MnInF4 (P-1) by r²SCAN+U → mean Bader effective charge QB of Mn 1.66 e, mean Bader effective charge QB of In 1.57 e, mean Bader effective charge QB of F -0.81 e